Calculated properties

crystal, case, method, remark, result
hydroxylated hexagonal La2O3(0001) surface at a coverage of 10.0 OH nm⁻², "surface O atom (bonded to 3 La, and to Al of the adsorbate; 0.7 Å below the adsorbate-free surface's top heavy atom) beside the adsorbed product of the step O-H* + AlMe2(OiPr) → O-AlMe(OiPr)* + CH4, coverage 0.83 per nm²", r2SCAN ΔSCF on r2SCAN+rVV10 geometries, "its lab check passed, but had no case like this; one of several forms of this termination; the surface is metastable, as it has a lower form; the substrate's O line converged slowly; the product may have lower forms", ΔBE_initial(O 1s) vs. substrate peak 0.13 eV
hydroxylated β-Ga2O3(010) surface with 5.8 terminal and 5.8 bridging OH groups per nm², "O atom (in HO2; bonded to O, and to Ga of the surface; accepting an H bond from O) of the adsorbed product of the step OH* + H2O2 → OOH* + H2O, coverage 0.73 per nm²", r2SCAN ΔSCF on r2SCAN+rVV10 geometries, not checked against measurements; the product may have lower forms, "initial-state part of the O 1s BE shift, referenced to O bonded to H and O in gaseous H2O2 -0.78 eV"